Simulation summary

crystal & space group & case & theory & remark & result \\
\hline
SrInGeH & P3m1 & - & PBEsol & - & stiffness matrix element C33 53.44 GPa; stiffness matrix element C44 34.78 GPa; VRH Poisson's ratio 0.205; aggregate compressional wave velocity V$_P$ 4.080 km/s; aggregate shear-wave velocity V$_S$ 2.484 km/s; Debye temperature from elastic wave velocities 296.3 K \\
BaCdGa & P6$_3$/mmc & - & HSE06 & without LO-TO splitting & highest optical phonon frequency at Γ 140 cm-1 \\
CsO$_2$Tl & R-3m & - & r2SCAN+D4 & - & average volume per atom 18.2 Å3/atom \\
ZrPd2Au & I4/mmm & - & HSE06 & - & lowest q = 0 optical phonon frequency ν$_{opt}$ (minus sign if imaginary) 121.0 cm-1 \\
Ag$_2$BGaSe$_4$ & I-4 & - & HSE06 & - & average volume per atom 22.1 Å3/atom \\
NbP$_2$V & Pmc2$_1$ & - & r2SCAN & - & dimensionless electron–phonon coupling λ$_{el}$-ph 0.408; electronic mean free path ℓ at 300 K 3.500 nm \\
ullmannite-type IrSbSe & - & - & MACE-MPA-0 (machine-learned potential) & - & average volume per atom 20.4 Å3/atom \\
CdMg$_3$STe$_3$ & R3m & lattice fixed to that of Mg$_3$ZnSTe$_3$ & PBEsol & - & lowest q = 0 optical phonon frequency ν$_{opt}$ (minus sign if imaginary) 36.34 cm-1; ε$_∞$ (isotropic average) 6.032; n$_∞$ (orientational average) 2.456; refractive index difference n$_e$ − n$_o$ -0.062 \\
VZr2TiN4 & Cmmm & on the lattice of HfZr2TiN4 & r2SCAN & doubtful & electronic density of states near the Fermi level (within about 0.2 eV) 0.298 states/eV per atom; spin polarization near the Fermi level -52.74 %; maximum site-projected spin moment 2.040 μB \\
BGaP$_2$ & P-4m2 & under 8 GPa pressure & r2SCAN & - & volume change -5.818 % \\
Co$_2$Si$_2$Ti & I4/mmm & - & PBEsol & without LO-TO splitting & highest optical phonon frequency at Γ 563 cm-1 \\
SrAgZn2Ga & Imm2 & on the lattice of SrMgZn2Ga & r2SCAN+SOC & - & electronic density of states near the Fermi level (within about 0.2 eV) 0.523 states/eV per atom \\
Ir$_2$Sc$_3$Sn$_3$ & P-62m & - & GAM & - & electronic density of states near the Fermi level (within about 0.2 eV) 0.361 states/eV per atom \\
O$_3$SrZn$_2$ & Immm & - & SevenNet-0 (machine-learned potential) & - & lowest q = 0 optical phonon frequency ν$_{opt}$ (minus sign if imaginary) 92.70 cm-1 \\
MgO$_2$Zn & P-4m2 & under biaxial strain of -4.5% in the (001) plane & PBEsol & - & elastic strain energy 18.08 meV per atom; mean in-plane stress (negative in compression) -5.533 GPa \\
cubic Al$_3$Ti & - & sheared by +1.5% between the [110] and [001] axes & HSEsol & - & electronic density of states near the Fermi level (within about 0.2 eV) 0.487 states/eV per atom; mean Fermi speed 5.853 10⁵ m/s; elastic strain energy 0.878 meV per atom; shear stress τ 1.277 GPa \\
Bi$_3$InO & Pm-3m & - & PBEsol+SOC & - & calculated band gap 0.00 eV \\
Al$_2$Te$_5$ & Cmc2$_1$ & - & r2SCAN+rVV10 & - & calculated E$_g$ (direct) 1.427 eV \\
Mg$_2$S$_4$TeZn$_3$ & R3m & biaxially strained by +1.5% in the (0001) plane, cell otherwise fixed & r2SCAN & without LO-TO splitting & highest optical phonon frequency at Γ 389 cm-1 \\
Cd$_2$Mg$_4$OS$_5$ & Cm & - & PBEsol & - & enthalpy of formation -1.28 eV/atom \\
PdNiInSn & F-43m & - & PBEsol & - & ρ 10.04 g/cm³; mean nearest-neighbour distance 2.776 angstrom; lattice parameter a 6.412 angstrom; mean In-site bond distance (CN = 12) 2.920 angstrom \\
Ba$_2$NbO$_6$Sn & Fm-3m & - & r2SCAN & - & ρ 6.469 g/cm³; mean nearest-neighbour distance 2.214 angstrom; lattice parameter a 8.424 angstrom; mean Nb-site bond distance (CN = 6) 1.995 angstrom \\
NaCuC2 & P4/mmm & - & LDA+SOC & - & lowest q = 0 optical phonon frequency ν$_{opt}$ (minus sign if imaginary) 95.16 cm-1 \\
MoS$_2$Se$_2$Ta & P-6m2 & - & r2SCAN+D3(BJ) & without LO-TO splitting & highest optical phonon frequency at Γ 401 cm-1 \\